Computed values

[RPBE on r2SCAN geometries] Al3Sc [Pm-3m], dissolved Ca, rich limits set by the pure elements or spontaneous vacancies, ignoring other compounds (remark: the same calculation in r2SCAN missed its lab check): Q (V_Al mechanism, equilibrium, Al-rich, from the most stable site) = 4.56 eV, equilibrium activation energy Q for diffusion via Al vacancies in the Sc-rich limit, measured from its lowest-energy site = 1.64 eV
[DFT (r2SCAN)] Sc-Al compound ScAl [Pm-3m, cubic], solute Pd atoms, element-rich limits at μi = μi(pure element) or where a vacancy formation energy reaches zero, other compounds neglected (remark: this method missed its lab check; this route is in doubt): equilibrium activation energy Q for diffusion via Al vacancies in the Sc-rich limit, measured from its lowest-energy site = 3.03 eV, Q (V_Al mechanism, equilibrium, Al-rich, from the most stable site) = 4.84 eV
[DFT (r2SCAN)] Nb-Al compound NbAl3 [I4/mmm, tetragonal], solute Sc atoms, element-rich limits at μi = μi(pure element) or where a vacancy formation energy reaches zero, other compounds neglected (remark: this method missed its lab check): equilibrium activation energy Q for diffusion via Al vacancies in the Nb-rich limit, measured from its lowest-energy site = 3.12 eV, Q (V_Al mechanism, equilibrium, Al-rich, from the most stable site) = 5.60 eV